First-principles data

- Ag2MgHgAs2S6 (P1), +1.5% uniaxial strain along [100]: PBEsol strain energy 0.802 meV/atom, uniaxial normal stress (compression negative) 0.850 GPa
- Sn3MoSe6Te2 (Pm): rev-vdW-DF2 formation enthalpy -0.22 eV/atom
- rock-salt SrS (Fm-3m), at 3 GPa: PBE+D3 computed energy gap 2.73 eV [lab value: SrS (face-centred cubic, Fm-3m) at ambient pressure: band gap = 4.3 eV]
- ordered Cd0.25Zn0.75S (P3m1), +2.4% [0001] uniaxial strain: PBE atomic volume 21.8 Å^3/atom